crystal  space group  case  theory  anharmonic fundamental wavenumber without mode coupling [cm-1]  anharmonic first-overtone frequency [cm-1]  anharmonically corrected fundamental band position after H-to-D exchange [cm-1]  hydrogen-to-deuterium ratio of anharmonic vibrational wavenumbers  relative anharmonic correction to the harmonic frequency [%]
diamond-cubic germanium  Fd-3m  carbon–hydrogen defect pair (C(Ge)–H(i)), at the measured lattice, charge 0, C3v symmetry, local vibrational mode: the highest of 4, mainly a stretch of C-H  DFT (r2SCAN)  2366  4300  1808  1.309  -11.8
zinc-blende GaP  F-43m  vacancy of Ga next to interstitial H, charge -2, C3v symmetry, local vibrational mode: the highest of 3, mainly a stretch of P-H  DFT (r2SCAN)  2209  4284  1613  1.370  -5.4